HSE06 run on MgZnSSe (Cm), Cu substituting for Zn (CuZn) (site 1 of 3), on 1 of 9 sublattice sites (remark: doubtful: it includes the strain energy of another functional's geometry) finished: ΔE_sub = 1.95 eV
HSE06 run on SbAuF6 (P-1), H substituting for F (site 2 of 3), 1 in 24 finished: ΔE_sub = 2.53 eV
HSE06 run on PdGeSe3 (C2/m), I substituting for Se (ISe) (site 1 of 3), on 1 of 18 sublattice sites (remark: doubtful: it includes the strain energy of another functional's geometry) finished: ΔE_sub = 1.41 eV
PBEsol run on Sr2Pd3AlSi4 (C222), Pt substituting for Pd (5-fold site), 1 in 9 finished: ΔE_sub = -0.60 eV
PBEsol run on Mg5YPt (Cmcm), Cu substituting for Pt (CuPt), on 1 of 6 sublattice sites finished: ΔE_sub = 2.06 eV
r2SCAN run on MgLaNi2P2 (P-3m1), Al substituting for Mg, 1 in 4 finished: ΔE_sub = 0.03 eV
PBEsol run on Ag3VTe4 (Pmn21), I substituting for Te (I_Te) (site 3 of 3), on 1 of 16 sublattice sites finished: ΔE_sub = -0.28 eV
vdW-DF2 run on Ti4N3 (Cmmm), W substituting for Ti (5-fold site), 1 in 16 (remark: doubtful: it includes the strain energy of another functional's geometry) finished: ΔE_sub = 2.95 eV
PET-OMat-S (machine-learned potential) run on AlB2-type TiB2 (P6/mmm), P substituting for B (PB), on 1 of 16 sublattice sites finished: ΔE_sub = 2.17 eV
AM05 run on CaLa3Ti4O12 (Pm), S substituting for O (SO) (site 7 of 8), on 1 of 24 sublattice sites (remark: doubtful: it includes the strain energy of another functional's geometry) finished: ΔE_sub = 4.57 eV
LDA run on La8GeSe7 (I4/mmm), P substituting for Se (site 2 of 2), 1 in 14 (remark: doubtful: it includes the strain energy of another functional's geometry) finished: ΔE_sub = 0.64 eV
r2SCAN run on Au2Ag (I4/mmm), Cd substituting for Ag, 1 in 9 finished: ΔE_sub = -0.32 eV